Simulation summary

Formula & Space group & Functional & Heat of formation [eV atom⁻¹] & measured \\
\hline
Pd5BaAs2 & Immm & DFT (r2SCAN) & -0.61 & - \\
Sr5Ge2P6 & Pbam & r2SCAN+rVV10 & -1.01 & - \\
yttrium dialuminide (YAl2) & Fd-3m & DFT (r2SCAN) & -0.58 & formation enthalpy -151 kJ/mol (298 K) \\
Al2Th2C3 & Pnnm & DFT (r2SCAN) & -0.46 & - \\